Calculated properties

We ran r²SCAN+rVV10 on Cs2BiBr5 (space group Pnma) and found that its band centre from the valence band top (filled shells, Br 4p) is -1.11 eV.
We ran r²SCAN+U+rVV10 on tetragonal Fe1 I4 Li1 (space group P-42c) and found that its mean spins with what they induce (Fe) is 5 μB.
We ran DFT (r2SCAN) on Rb3CdZn2F9 (space group P-3m1) and found that its r2SCAN gap without the coupling is 4.30 eV.
When K2Zn(SO4)2 (space group P21/c) is calculated with DFT (r2SCAN), the hole mass (at 5° from a) is 13 m_e.
We ran DFT (r2SCAN) on hexagonal Pd1 Sc6 Si2 (space group P-62m) and found that its nearest neighbours (Sc–Pd) is 2.73 Å and its nearest neighbours (Sc–Si) is 2.79 Å.
As measured, Cu2 Ge1 Mn1 (tetragonal) has a saturation moment per atom of 0.71 μB (printed as average moment per Mn atom). When tetragonal Cu2 Ge1 Mn1 (space group P4/mmm) is calculated with DFT (r2SCAN), the net magnetic moment is 0.0 μB per atom.
When orthorhombic Mg1 Se4 Sn1 Sr1 (space group Fdd2) is calculated with r²SCAN+rVV10, the mean Bader charge (Sr) is 1.56 e, the mean Bader charge (Mg) is 1.65 e, the mean Bader charge (Sn) is 1.28 e and the mean Bader charge (Se) is -1.12 e.
Experiment gives CsLaZnTe3 (Cmcm) a band gap of 2.12 eV (orthorhombic, approximate). We ran hybrid DFT (HSE06) on CsLaZnTe3 (space group Cmcm) and found that its calculated least direct gap is 2.29 eV, its calculated band gap with spin-orbit coupling is 2.03 eV and its calculated least direct gap with spin-orbit coupling is 2.06 eV.
When HgIn4Se3 (space group Pmn21) is calculated with r²SCAN+rVV10 (remark: elastically unstable), the density is 5.78 g/cm³.
When hexagonal B6 Mg2 Nb1 (space group P6/mmm) is calculated with DFT (r2SCAN), the states at the Fermi level is 0.16 per eV per atom.
When tetragonal Cl3 F2 Na2 Rb3 (space group I4/mmm) is calculated with r²SCAN+rVV10, the distance to the next valence band is 0.00 eV.
When tetragonal Mn1 Pt4 Sn3 Sr2 (space group P-4m2) is calculated with DFT (r2SCAN), the volume is 23 Å³ per atom.
When orthorhombic Cu1 Ga1 Se3 Zr1 (space group Cmcm) is calculated with DFT (r2SCAN), the mean Bader charge (Cu) is 0.31 e, the mean Bader charge (Ga) is 0.64 e, the mean Bader charge (Zr) is 1.99 e and the mean Bader charge (Se) is -0.98 e.
We ran DFT (r2SCAN) on ErVB4 (space group Pbam) and found that its interband ε2 (3 eV) is 13 and its interband ε2 (5 eV) is 9.3.
When cubic Al1 Ni1 Ru1 V1 (space group F-43m) is calculated with DFT (r2SCAN), the magnetisation is 0.46 T and the spin polarisation at Fermi level is 96 %.
When MgNi2PdN (space group P4/mmm) is calculated with DFT (r2SCAN), the states at the Fermi level per eV per atom of its element (Ni 3d) is 0.88, the states at the Fermi level per eV per atom of its element (Pd 4d) is 0.14 and the states at the Fermi level per eV per atom of its element (N 2p) is 0.47.
We ran r²SCAN+rVV10 shifted to the HSE06 gap on trigonal At2 Gd2 Ge1 (space group P-3m1) and found that its refractive index at 589 nm (across c) is 2.15 and its refractive index at 589 nm (along c) is 3.45.
We ran DFT (r2SCAN) on the 121Sb Mössbauer parameters of tetragonal In1 Mo1 O6 Sb1 (space group P4_2nm) and found that its isomer shift against InSb (Sb) is 7.23 mm/s, its quadrupole coupling (Sb) is -2.47 mm/s, its field gradient Vzz (Sb) is 5.62 ×10²¹ V/m² and its field gradient's asymmetry (Sb) is 0.13.
When Ba4Pd3In (space group Pmm2) is calculated with DFT (r2SCAN), the reflectance (450 nm) is 41 %, the reflectance (550 nm) is 41 %, the reflectance (633 nm) is 46 % and the reflectance (650 nm) is 46 %.
We ran r²SCAN + spin-orbit coupling on tetragonal B1 In1 O2 (space group P4_1) and found that its valence spin splitting is 0.00 meV, its conduction spin splitting is 0.00 meV and its conduction spin splitting coefficient α is 0.06 eV Å.
We ran r²SCAN shifted to the HSE06 gap on trigonal O9 Sr3 Ti2 Zr1 (space group P-3m1) and found that its refractive index at long wavelengths is 2.13, its electronic permittivity is 4.53, its refractive index at 589 nm is 2.19, its birefringence at long wavelengths is 0.001, its birefringence at 589 nm is 0.000 and its Abbe number is 23.
We ran r²SCAN+U shifted to the HSE06 gap on triclinic F14 Fe7 O2 (space group P-1) and found that its calculated onset above band gap is 0.20 eV, its onset of direct absorption at 10 per μm is 3.98 eV, its direct absorption at 589 nm is 0.20 per μm and its efficiency of an ideal solar cell 0.5 μm thick by direct absorption is 17.2 %.
When tetragonal As2 Ca1 Ni4 Sb1 (space group P4/mmm) is calculated with DFT (r2SCAN), the quadrupole coupling size (Ni) is 10.5 MHz, the highest NQR line (Ni) is 5.30 MHz, the field gradient Vzz (Sb) is 6.76 ×10²¹ V/m², the field gradient's asymmetry (Sb) is 0.00, the quadrupole coupling size (Sb) is 88.8 MHz and the highest NQR line (Sb) is 26.6 MHz.
When hexagonal Pd3 Sr2 Zn1 (space group P6_3/mmc) is calculated with DFT (r2SCAN), the interband ε2 (3 eV) is 11 and the interband ε2 (5 eV) is 4.4.
When monoclinic Ca1 O6 Sr2 Ta1 (space group P2_1/c) is calculated with DFT (r2SCAN), the mean Bader basin volume (Sr) is 16.8 Å³, the mean Bader basin volume (Ca) is 11.2 Å³, the mean Bader basin volume (Ta) is 8.9 Å³ and the mean Bader basin volume (O) is 15.0 Å³.
When orthorhombic K2 Np2 Se5 (space group Cmce) is calculated with r²SCAN+rVV10, the nearest neighbours (Np–Se) is 2.84 Å and the nearest neighbours (K–Se) is 3.23 Å.
When monoclinic Ge6 La2 Pt1 (space group C2/m) is calculated with DFT (r2SCAN), the volume is 22 Å³ per atom.
We ran r²SCAN+U on trigonal Ba3 Co1 O9 Ru2 (space group P-3m1) and found that its elastic constant (C11) is 264 GPa, its elastic constant (C12) is 98.0 GPa, its elastic constant (C13) is 85.9 GPa, its elastic constant (C33) is 274 GPa, its elastic constant (C44) is 68.5 GPa and its elastic constant (C14) is 16.8 GPa.
When monoclinic C13H18N2O4 (space group Cc) is calculated with r²SCAN+rVV10, the hole mass (at 19° from [101]) is 18 m_e and the hole mass (at 6° from [10−1]) is 38 m_e.
We ran r²SCAN+rVV10 on rhombohedral Ce3 Na1 Rb3 Se8 (space group R-3m) and found that its band centre from the valence band top (filled shells, Se 4p) is -1.40 eV.
When hexagonal B1 F1 O3 Pb2 (space group P6_3/m) is calculated with r²SCAN shifted to the HSE06 gap, the refractive index at 589 nm (across c) is 2.00 and the refractive index at 589 nm (along c) is 2.11.
When Fr2Cr3Se6 (space group C2/m) is calculated with r²SCAN+rVV10, the states at Fermi level with spin-orbit coupling is 0.32 per eV per atom.